[hybrid DFT (HSE06)] orthorhombic lanthanum gallate, Ca substituting for La, 1 in 8 (remark: doubtful: it includes the strain energy of another functional's geometry): substitutional energy = 4.77 eV